Simulation summary

crystal  space group  theory  result
Ni3Zn2Sb  P-3m1  r²SCAN  interband ε2 (3 eV) 7.7; interband ε2 (5 eV) 8.8
Al2 Nb1 Pt8  #12  r²SCAN  interband ε2 (0.5 eV) 87; interband ε2 (0.75 eV) 47; interband ε2 (1 eV) 35; interband ε2 (1.25 eV) 31; interband ε2 (1.5 eV) 29; interband ε2 (2 eV) 33
Ag1 Al1 Hf1 Pd1  #216  r²SCAN  interband ε2 (0.5 eV) 14; interband ε2 (0.75 eV) 22; interband ε2 (1 eV) 30; interband ε2 (1.25 eV) 30; interband ε2 (1.5 eV) 25; interband ε2 (2 eV) 12
Mg1 Pt1 Zn1  #187  r²SCAN  interband ε2 (0.5 eV) 3.7; interband ε2 (0.75 eV) 2.5; interband ε2 (1 eV) 6.2; interband ε2 (1.25 eV) 22; interband ε2 (1.5 eV) 21; interband ε2 (2 eV) 17
Fe1 In1 Ti2  #123  r²SCAN  interband ε2 (3 eV) 18; interband ε2 (5 eV) 9.8
Ga2 Rh3 Sr1  #191  r²SCAN  interband ε2 (3 eV) 7.1; interband ε2 (5 eV) 5.5
La3 Si5  #190  r²SCAN  interband ε2 (0.5 eV) 50; interband ε2 (0.75 eV) 23; interband ε2 (1 eV) 22; interband ε2 (1.25 eV) 29; interband ε2 (1.5 eV) 25; interband ε2 (2 eV) 20
La1 Rh2 Si1 Zn1  #129  r²SCAN  interband ε2 (3 eV) 18; interband ε2 (5 eV) 6.4
Rh5 Sc6  #71  r²SCAN  interband ε2 (3 eV) 9.4; interband ε2 (5 eV) 12
In2 N1 Zr6  #225  r²SCAN  interband ε2 (3 eV) 15; interband ε2 (5 eV) 8.1
Mo2 V2 W3  #12  r²SCAN  interband ε2 (3 eV) 22; interband ε2 (5 eV) 20
B2 Mg1 Ru2  #127  r²SCAN  interband ε2 (0.5 eV) 12; interband ε2 (0.75 eV) 20; interband ε2 (1 eV) 58; interband ε2 (1.25 eV) 31; interband ε2 (1.5 eV) 24; interband ε2 (2 eV) 19
LaCu2Au  Cmcm  r²SCAN  interband ε2 (0.5 eV) 72; interband ε2 (0.75 eV) 50; interband ε2 (1 eV) 40; interband ε2 (1.25 eV) 31; interband ε2 (1.5 eV) 23; interband ε2 (2 eV) 14
Ag1 S1 Se1 Te1 Tl1 Zr1  #11  r²SCAN+rVV10  interband ε2 (3 eV) 10; interband ε2 (5 eV) 11
Ag1 Al2 Ca1 Ga2  #164  r²SCAN  interband ε2 (3 eV) 19; interband ε2 (5 eV) 5.0
Mg4PdAg3  P4/mmm  r²SCAN  interband ε2 (3 eV) 4.8; interband ε2 (5 eV) 2.9
Ga2 Ir1 Pd1 Sr1  #119  r²SCAN  interband ε2 (0.5 eV) 46; interband ε2 (0.75 eV) 35; interband ε2 (1 eV) 27; interband ε2 (1.25 eV) 21; interband ε2 (1.5 eV) 21; interband ε2 (2 eV) 21
Ag1 La1 Pd4  #216  r²SCAN  interband ε2 (0.5 eV) 73; interband ε2 (0.75 eV) 39; interband ε2 (1 eV) 28; interband ε2 (1.25 eV) 18; interband ε2 (1.5 eV) 21; interband ε2 (2 eV) 17
Nb1 Pd14 Zn1  #123  r²SCAN  interband ε2 (0.5 eV) 89; interband ε2 (0.75 eV) 67; interband ε2 (1 eV) 54; interband ε2 (1.25 eV) 46; interband ε2 (1.5 eV) 44; interband ε2 (2 eV) 25
Nb1 Pt1 Ru1 Zn1  #119  r²SCAN  interband ε2 (3 eV) 27; interband ε2 (5 eV) 9.2
C14 CeOs₂  -  r²SCAN  interband ε2 (0.5 eV) 79; interband ε2 (0.75 eV) 77; interband ε2 (1 eV) 72; interband ε2 (1.25 eV) 53; interband ε2 (1.5 eV) 39; interband ε2 (2 eV) 34
Hf3 O1  #182  r²SCAN  interband ε2 (3 eV) 16; interband ε2 (5 eV) 7.8
In1 Pt1 Sc2  #123  r²SCAN  interband ε2 (3 eV) 11; interband ε2 (5 eV) 15
Ca1 In1 La1  #156  r²SCAN  interband ε2 (0.5 eV) 53; interband ε2 (0.75 eV) 54; interband ε2 (1 eV) 33; interband ε2 (1.25 eV) 26; interband ε2 (1.5 eV) 26; interband ε2 (2 eV) 17